melt-quenched amorphous InGaZnO<sub>4</sub> (quench rate 270 K/ps), In atom (bonded to 6 O; 3.65 Å from the defect) at an O vacancy (charge +2; the missing O was bonded to 2 In and 2 Zn; nearest metals Zn at 1.6 Å, Zn at 1.9 Å, In at 2.5 Å, In at 2.6 Å and Ga at 3.0 Å) by LAK on r2SCAN geometries (remark: such values missed their lab check, which had only other elements; a learned potential made the glass; includes a lasting rearrangement of the glass) → ¹¹⁵In quadrupole coupling C_Q (eQV_zz/h) 169 MHz